harmonic transition-state theory on rev-vdW-DF2 predicts that the reaction CH3C(CH3)N* → CH3C(CH2)N* + H* on Mo(111) (remark: this method missed its lab check on barriers) has a log10 of the forward rate constant in s⁻¹ (200 °C) of 9.3, a log10 of the forward rate constant in s⁻¹ (300 °C) of 9.9, a log10 of the forward rate constant in s⁻¹ (400 °C) of 10.4 and a log10 of the backward rate constant in s⁻¹ (300 °C, per site at unit coverages) of 4.5. harmonic transition-state theory on optB88-vdW//rev-vdW-DF2 predicts that the reaction CCHCHCHCHO* + O* → CCHCHCHCO* + OH* on Rh(211) (remark: the same calculation in rev-vdW-DF2 missed its lab check on barriers) has a log10 of the forward rate constant in s⁻¹ (200 °C, per site at unit coverages) of -1.8, a log10 of the forward rate constant in s⁻¹ (300 °C, per site at unit coverages) of 0.8, a log10 of the forward rate constant in s⁻¹ (400 °C, per site at unit coverages) of 2.6 and a log10 of the backward rate constant in s⁻¹ (300 °C, per site at unit coverages) of -3.1. harmonic transition-state theory on RPBE//rev-vdW-DF2 gives the surface reaction O2(ad) → 2 O(ad) on Ru(10-15) with coadsorbed C2H5 (5.9 nm⁻²) (cell cross-section 1.35 nm^2) (remark: it may split as it lands; the layer has a lower arrangement that the search missed; the layer rearranges into a higher form than its reference, and a lower one may exist; the search may have missed a lower arrangement of the layer) a log10 of the forward rate constant in s⁻¹ (200 °C) of 10.6, a log10 of the forward rate constant in s⁻¹ (300 °C) of 11.1 and a log10 of the forward rate constant in s⁻¹ (400 °C) of 11.4. harmonic transition-state theory on RPBE//rev-vdW-DF2 gives the elementary step CNH* → NH* + C* on Al3Ti(110) with Al termination a log10 of the forward rate constant in s⁻¹ (200 °C) of 6.4, a log10 of the forward rate constant in s⁻¹ (300 °C) of 7.6, a log10 of the forward rate constant in s⁻¹ (400 °C) of 8.4 and a log10 of the backward rate constant in s⁻¹ (300 °C, per site at unit coverages) of 1.4. harmonic transition-state theory on r²SCAN+rVV10//rev-vdW-DF2 gives the reaction Hf(N(CH3)2)2* → Hf(CH3NCH2)(N(CH3)2)* + H* on Si-terminated HfSi(210) (axes b < c < a) (remark: the same calculation in rev-vdW-DF2 missed its lab check on barriers; the barrier may be too low, as DFT didn't follow the whole path) a log10 of the forward rate constant in s⁻¹ (200 °C) of 6.7, a log10 of the forward rate constant in s⁻¹ (300 °C) of 7.8, a log10 of the forward rate constant in s⁻¹ (400 °C) of 8.5 and a log10 of the backward rate constant in s⁻¹ (300 °C, per site at unit coverages) of 7.3. harmonic transition-state theory on r²SCAN+rVV10//rev-vdW-DF2 gives HfN(100), Hf/N-terminated: N2H4* → 2 NH2* (remark: the same calculation in rev-vdW-DF2 missed its lab check on barriers; the program warned about an electronic state) a log10 of the forward rate constant in s⁻¹ (200 °C) of 11.2, a log10 of the forward rate constant in s⁻¹ (300 °C) of 11.6, a log10 of the forward rate constant in s⁻¹ (400 °C) of 11.9, a log10 of the backward rate constant in s⁻¹ (300 °C, per site at unit coverages) of -16.8 and a log10 of the reaction probability per collision from the gas (300 °C) of 0.0. harmonic transition-state theory on rev-vdW-DF2 gives H transfer from adsorbed NH3 to the surface, leaving adsorbed NH2, on Ir(111) already bearing 1.9 MeCp ligands per square nanometer (cell cross-section 1.61 nm^2) (remark: this method missed its lab check on clean surfaces' barriers) a log10 of the forward rate constant in s⁻¹ (200 °C) of 4.0, a log10 of the forward rate constant in s⁻¹ (300 °C) of 5.5, a log10 of the forward rate constant in s⁻¹ (400 °C) of 6.6 and a log10 of the backward rate constant in s⁻¹ (300 °C, per site at unit coverages) of 6.8. harmonic transition-state theory on optB88-vdW//rev-vdW-DF2 predicts that CHNH(ads) → HCN(ads) + H(ads) on tetragonal MoSi2(110) (Mo/Si termination) (remark: the same calculation in rev-vdW-DF2 missed its lab check on barriers) has a log10 of the forward rate constant in s⁻¹ (200 °C) of 0.6, a log10 of the forward rate constant in s⁻¹ (300 °C) of 2.9, a log10 of the forward rate constant in s⁻¹ (400 °C) of 4.5 and a log10 of the backward rate constant in s⁻¹ (300 °C, per site at unit coverages) of 3.4. harmonic transition-state theory on rev-vdW-DF2 predicts that MoO(NH)(OH)* → MoO(NH)* + OH* on the Mo/N-terminated β-Mo2N(001) surface (remark: this method missed its lab check on barriers; the program warned about an electronic state) has a log10 of the forward rate constant in s⁻¹ (200 °C) of 7.3, a log10 of the forward rate constant in s⁻¹ (300 °C) of 8.3, a log10 of the forward rate constant in s⁻¹ (400 °C) of 9.0 and a log10 of the backward rate constant in s⁻¹ (300 °C, per site at unit coverages) of 7.9.